Computed values

LAK on r2SCAN geometries run on In-Ga-O in the amorphous phase (In:Ga at. ratio 1:5), Ga atom (bonded to 5 O; 3.20 Å from the defect) at interstitial H (charge -1; as H on metal; nearest metals Ga at 1.6 Å, Ga at 1.7 Å, Ga at 2.7 Å, Ga at 3.1 Å and Ga at 3.1 Å) (remark: such values missed their lab check; a learned potential made the glass; usually not the lowest form at this charge) finished: ⁷¹Ga quadrupolar coupling constant C_Q = 15.4 MHz
LAK on r2SCAN geometries run on amorphous Ga-Zn oxide (Ga:Zn = 1:1), Ga atom (with a share of the trapped electrons; neighbours O at 1.89, 1.89 and 1.95 Å; nearest metal Ga at 2.64 Å; 1.67 Å from the defect) at an O vacancy (charge 0; the missing O was bonded to 3 Ga; nearest metals Ga at 1.6 Å, Ga at 1.7 Å, Ga at 2.4 Å, Zn at 3.0 Å and Zn at 3.4 Å) (remark: such values missed their lab check; a learned potential made the glass) finished: ⁷¹Ga quadrupolar coupling constant C_Q = -17.6 MHz, quadrupolar asymmetry parameter ηQ = 0.53
LAK on r2SCAN geometries run on Ga-Zn-O in the amorphous phase (Ga:Zn at. ratio 2:1), Ga atom (bonded to 4 O; 3.94 Å from the defect) at interstitial H (charge +1; as a hydroxyl; nearest metals Ga at 2.3 Å, Ga at 2.4 Å, Ga at 2.6 Å, Ga at 3.3 Å and Ga at 3.3 Å) (remark: such values missed their lab check; a learned potential made the glass) finished: ⁷¹Ga quadrupolar coupling constant C_Q = -12.9 MHz
HSE06 on r2SCAN geometries run on amorphous In-Ga-Zn oxide (In:Ga:Zn = 1:4:1), Ga atom (neighbours O at 1.89, 1.93, 1.98, 1.99 and 2.00 Å; nearest metal Ga at 2.86 Å; 2.42 Å from the defect) at interstitial H (charge +1; as a hydroxyl; nearest metals Ga at 2.4 Å, In at 2.8 Å, Ga at 2.8 Å, Ga at 3.0 Å and In at 3.1 Å) (remark: such values missed their lab check; a learned potential made the glass) finished: ⁷¹Ga quadrupolar coupling constant C_Q = 12.4 MHz, quadrupolar asymmetry parameter ηQ = 0.66